DFT results

Cr2SiO4 in Fddd, temperature: 600; HSE06 hybrid DFT; relative weight of the four-phonon channel in the scattering of phonons that carry heat, from HSE06-based Boltzmann transport at 600 K 17.9 %; phonon mean free path at which the normalized cumulative κL reaches 0.5 (BTE with HSE06, T = 600 K) 17.3 nm
SrV4O9 in P4/n, temperature: 600; HSE06 hybrid DFT; relative weight of the four-phonon channel in the scattering of phonons that carry heat, from HSE06-based Boltzmann transport at 600 K 12.7 %; phonon mean free path at which the normalized cumulative κL reaches 0.5 (BTE with HSE06, T = 600 K) 19.1 nm